Computed values

Q: What does r2SCAN give for an excess electron self-trapped as a small polaron in marcasite-type osmium ditelluride (remark: no self-trapped carrier was found)?
A: The E_ST is 0.00 eV.

Task: estimate the r2SCAN result for a self-trapped electron in Ho2Si4CN6 in P21/c.
Answer: E_ST 0.11 eV, depth of the level below the bottom of the conduction band 0.81 eV and energy cost of the lattice distortion 0.70 eV

Task: estimate the r2SCAN result for a self-trapped hole (STH) in tin(II) oxide carbodiimide in Pccn, #56 (remark: no self-trapped carrier was found).
Answer: E_ST 0.00 eV

Task: estimate the r2SCAN+rVV10 result for a self-trapped electron in MgSnSb2 in I-42d (remark: no self-trapped carrier was found).
Answer: E_ST 0.00 eV

Task: estimate the r2SCAN result for a self-trapped hole (STH) in K2AlF5·H2O in Cmcm, #63.
Answer: E_ST 1.86 eV, level position above the VBM 3.96 eV, energy cost of the lattice distortion 2.10 eV and hopping barrier 0.69 eV

Q: What does r2SCAN give for an excess electron self-trapped as a small polaron in BaZn2O3 in Immm, #71 (remark: no self-trapped carrier was found)?
A: The E_ST is 0.00 eV.

Task: estimate the r2SCAN+rVV10 result for an excess electron self-trapped as a small polaron in tin(II) hydrogen phosphate in P21/c, #14.
Answer: E_ST 0.52 eV, depth of the level below the bottom of the conduction band 2.10 eV, energy cost of the lattice distortion 1.58 eV and hopping barrier 0.05 eV

Task: estimate the r2SCAN result for a self-trapped electron in Ag2TeO3 in P21/c (remark: the carrier may be free).
Answer: E_ST 0.23 eV, depth of the level below the bottom of the conduction band 1.14 eV, energy cost of the lattice distortion 0.91 eV and hopping barrier 0.21 eV

Q: What does r2SCAN give for an excess electron self-trapped as a small polaron in Mg2Ge3O8 in C2/m, #12 (remark: no self-trapped carrier was found)?
A: The E_ST is 0.00 eV.

Q: What does r2SCAN+rVV10 give for a self-trapped hole (STH) in Sr5Al2Sb6 in Pnma, #62 (remark: no self-trapped carrier was found)?
A: The E_ST is 0.00 eV.

Task: estimate the r2SCAN+rVV10 result for a self-trapped electron in Sr2YAlTe5 in Cmc21 (remark: no self-trapped carrier was found).
Answer: E_ST 0.00 eV

Q: What does r2SCAN give for an excess electron self-trapped as a small polaron in rubidium tungstate in C2/m, #12?
A: The E_ST is 0.80 eV, the depth of the level below the bottom of the conduction band is 2.32 eV, the energy cost of the lattice distortion is 1.52 eV and the hopping barrier is 0.46 eV.